Computed values

Crystal	Symmetry	Case	Theory	ΔH_sol(Cd on Hf site) [eV]	Hf-site substitutional solution enthalpy of Cd at solute saturation [eV]	Change in supercell volume on replacing one hafnium atom with cadmium [Å^3]
monoclinic Hf2N3Ti2	C2/m, No. 12	single cadmium impurity atom	r2SCAN	3.21	3.21	2.9